Computed values

BCl3 in P63/m, at 3 GPa; PET-OMat-S+D3(BJ) (machine-learned potential) (remark: without LO-TO splitting); highest Γ-point phonon frequency 926 cm^-1
spinel CdAl2O4 in Fd-3m; r²SCAN (remark: without LO-TO splitting); highest Γ-point phonon frequency 791 cm^-1
MgZn5CdSe7 in Cm, no. 8; MACE-MPA-0 (machine-learned potential) (remark: without LO-TO splitting); highest Γ-point phonon frequency 283 cm^-1
Hf2MoC3 in C2/m, no. 12; r²SCAN+SOC; average DOS within approximately ±0.4 eV of the Fermi level 0.225 states/eV per atom
FeCo2Pb in Fm-3m, no. 225; PBEsol; C12 149.6 GPa; C44 53.93 GPa; maximum spin magnetic moment on a single atom 2.965 Bohr magnetons; ν_H 0.401; longitudinal sound velocity v_l (polycrystalline) 4.212 km/s; transverse wave speed c_T in a polycrystalline solid 1.711 km/s
CdZn3Te4 in R3m; revM06; computed E_gap 3.32 eV
Cu3Si in Pmm2, no. 25; mBEEF; average DOS within approximately ±0.2 eV of the Fermi level 0.247 states/eV per atom; mean magnitude of the group velocity on the Fermi surface 9.404 10⁵ m/s
Sn3Ge7 in R3m, no. 160; PET-OMAD-S (machine-learned potential); G_Hill 22.27 GPa; aggregate Young's modulus Y (VRH) 58.43 GPa; C11 83.00 GPa; C12 32.43 GPa; C13 34.33 GPa; C33 99.56 GPa
V3GaN in Cmcm, no. 63; PET-OMat-S (machine-learned potential); volume per atom 12.0 Å³/atom
Ta3Ru4Cu in Pmmm, no. 47, +4.5% uniaxial strain along [001], other dimensions held; rev-vdW-DF2; average DOS within approximately ±0.2 eV of the Fermi level 0.352 states/eV per atom
Ga3AlPAs3 in Pmm2, +0.5% biaxial strain in the (001) plane; r²SCAN (remark: without LO-TO splitting); highest Γ-point phonon frequency 415 cm^-1
PdNi2AgSn2 in Cmmm, no. 65; HSE12s; average DOS within approximately ±0.4 eV of the Fermi level 0.306 states/eV per atom
Mg2CdZn2S5 in I-4m2; PET-OMAD-S (machine-learned potential); C44 29.88 GPa; ν_H 0.346; longitudinal sound velocity v_l (polycrystalline) 5.185 km/s; transverse wave speed c_T in a polycrystalline solid 2.517 km/s; Debye temperature derived from elastic moduli 302.5 K
YSF in Pnma, -1% biaxial strain in the (001) plane; PET-MAD-S 1.6 (machine-learned potential); E(ε) − E(0) 1.493 meV atom⁻¹; mean biaxial stress (tension positive) -1.192 GPa
Rb2KTcO4 in I-4, no. 82; PBEsol (remark: without LO-TO splitting); highest Γ-point phonon frequency 795 cm^-1
rutile TiO2 in P42/mnm; HSE06; lowest zone-center optical phonon frequency (negative if imaginary) 76.33 cm^-1
Fe4Ir in I4/m, +1% uniaxial strain along [110]; r²SCAN; magnetic moment per atom 2.41 μB per atom
Mg6GeO8 in Fm-3m; PET-OMat-S (machine-learned potential); lowest zone-center optical phonon frequency (negative if imaginary) 196.8 cm^-1; direction-averaged lattice contribution to the thermal conductivity at room temperature 11.80 W/(m·K); mean phonon thermal conductivity κ_ph at room temperature, excluding phonon-isotope scattering 12.07 W/(m·K)
Ag3TiF7 in R3m, +1% uniaxial strain along [11-20]; HSE06; computed E_gap 3.37 eV
γ′-Ni3Al in Pm-3m, +2% uniaxial strain along [001]; LDA; volume per atom 10.5 Å³/atom
Ca4BaTe5 in I4/mmm, no. 139; optB88-vdW (remark: doubtful: it includes the strain energy of another functional's geometry); formation enthalpy -1.75 eV per atom
C40 CrSi2, -3% biaxial strain in the (0001) plane; PBEsol; lowest zone-center optical phonon frequency (negative if imaginary) 210.1 cm^-1
Ba2CdGa2O6 in C2/m, no. 12; BEEF-vdW (remark: doubtful); hole eff. mass (directional harmonic avg.) 1.481 m_0
CdZnSeTe in P3m1, no. 156, -4.5% biaxial strain in the (0001) plane; r²SCAN+D3(BJ)+SOC; volume per atom 26.5 Å³/atom
RuPt in P4/mmm; PBEsol+DMFT; maximum long-time d-shell magnetic moment in the paramagnetic phase 0.247 Bohr magnetons; largest instantaneous d-electron local moment 1.620 Bohr magnetons; ratio of the quasiparticle effective mass to the band mass 1.201
NbMoN2 in Pnnm, no. 58; HSE06 (remark: doubtful: it includes the strain energy of another functional's geometry); formation enthalpy -0.75 eV per atom
Pb4CdS3Se2 in I4mm; PBEsol; formation enthalpy -0.53 eV per atom
Mg2ZnCd3Se6 in P1, no. 1; r²SCAN; average electron effective mass 0.16 m_0
InCrO2 in R-3m, no. 166, +1.5% biaxial strain in the (11-20) plane, other dimensions held; r²SCAN (remark: doubtful); spin polarization near the Fermi level 12.90 %
Ag2Au3Zn in P4/mmm, no. 123; r²SCAN+rVV10; average DOS within approximately ±0.2 eV of the Fermi level 0.261 states/eV per atom
BeAg2SnS4 in I-42m, no. 121; DD-r²SCANH+SOC; computed E_g (direct) 1.796 eV
NaLi3Sn2O6 in P1; PBEsol; formation enthalpy -1.82 eV per atom